Calculated properties

crystal	case	functional	remark	ε∞ (E ⊥ c)	ε∞ parallel to c
wurtzite AlN with Sc on 8.33% of the cation sites	(0001) film at +1% biaxial strain, one quasi-random Al44Sc4N48 cell	r2SCAN+rVV10	this method missed its lab check	4.42	4.61
wurtzite AlN with As on 4.17% of the anion sites	stress-free, Al48N46As2 cell	HSE06	the same calculation in r2SCAN+rVV10 missed its lab check	4.37	4.62
wurtzite AlN with Be on 8.33% of the cation sites and Ti on 8.33% of the cation sites	stress-free, one quasi-random Al40Be4Ti4N48 cell	r2SCAN	the same calculation in r2SCAN+rVV10 missed its lab check	4.60	4.95
wurtzite Al0.67Sc0.33N with B on 16.7% of the cation sites	(0001) film at -3% biaxial strain, one quasi-random Al24Sc16B8N48 cell	r2SCAN+rVV10	this method missed its lab check	5.32	5.37
wurtzite ZnO	(0001) film at -3% biaxial strain	PBEsol	the same calculation in r2SCAN+rVV10 missed its lab check	5.28	5.48
magnesium- and niobium-codoped wurtzite GaN, with 33.3% and 16.7% of cation sites occupied, respectively	zero external stress, random alloy modelled by one Ga24Mg16Nb8N48 SQS	PBEsol	the same calculation in r2SCAN+rVV10 missed its lab check	6.40	6.77
wurtzite-type Al0.67Sc0.33N with gallium substituted on 8.33% of the cation sites	(0001) film, +3% epitaxial strain, one Al28Sc16Ga4N48 SQS supercell	PBEsol	the same calculation in r2SCAN+rVV10 missed its lab check	5.61	6.04
wurtzite-type ZnO with beryllium substituted on 25% of the cation sites	(0001) film, +1% epitaxial strain, one Zn36Be12O48 SQS supercell	r2SCAN+rVV10	this method missed its lab check	3.89	3.94
wurtzite AlN in which Zn replaces 6.25% of the cations and 2.08% of the N sites are left vacant for charge compensation	zero external stress, random alloy modelled by one Al45Zn3N47 SQS	LDA	the same calculation in r2SCAN+rVV10 missed its lab check	4.62	4.92
wurtzite-type AlN with scandium substituted on 33.3% of the cation sites	(0001) film, 0% epitaxial strain, one Al32Sc16N48 SQS supercell	LDA	the same calculation in r2SCAN+rVV10 missed its lab check	5.35	5.66
wurtzite AlN	(0001) film at +3% biaxial strain	r2SCAN+rVV10	this method missed its lab check	4.28	4.42
wurtzite AlN with Mg on 6.25% of the cation sites and compensating vacancies on 2.08% of the N sites	stress-free, one quasi-random Al45Mg3N47 cell	HSE06	the same calculation in r2SCAN+rVV10 missed its lab check	4.16	4.35